HSE06 ΔSCF on r2SCAN+rVV10 geometries gives a C atom (in a molecule with no bond to the surface; bonded to 2 H, N and C; one of 2 alike) of intact adsorbed HNEt2 on α-cristobalite SiO2(101) with 4.9 single silanols per nm² (coverage 0.61 per nm²) (remark: its lab check passed, but had no case like this; at best metastable, as a reacted form is lower) a core-level C 1s binding energy (from the vacuum level of the adsorbate-free surface, calibrated to one measured line) of 291.46 eV.

r2SCAN ΔSCF on r2SCAN+rVV10 geometries predicts that a C atom (in a molecule with no bond to the surface; bonded to 3 H and C; one of 4 alike) of intact adsorbed Zr(NEtMe)4 on β-Si3N4(0001) with 6.0 NH2 and 6.0 NH per nm² (coverage 0.67 per nm²) (remark: its lab check passed, but had no case like this) has a core-level C 1s binding energy (from the vacuum level of the adsorbate-free surface, calibrated to one measured line) of 289.28 eV.

r2SCAN ΔSCF on r2SCAN+rVV10 geometries gives a C atom (in C5O5W; bonded to O and W, and to 3 Ru of the surface) of the adsorbed product of the step W(CO)6 → W(CO)5* + CO* on bare Ru(0001) surface (coverage 0.99 per nm²) (remark: its lab check passed, but had no case like this; the product may have lower forms) a core-level C 1s binding energy (from the Fermi level, calibrated to one measured line) of 285.33 eV.

r2SCAN ΔSCF on r2SCAN+rVV10 geometries gives a C atom (bonded to H, N and C; one of 2 alike) of intact adsorbed pyridine on hydroxyl-covered monoclinic HfO$_{2}$(001) with a bridging OH density of 7.6 × 10¹⁴ cm⁻² (coverage 0.95 per nm²) (remark: its lab check passed, but had no case like this) a core-level C 1s binding energy (from the vacuum level of the adsorbate-free surface, calibrated to one measured line) of 291.08 eV.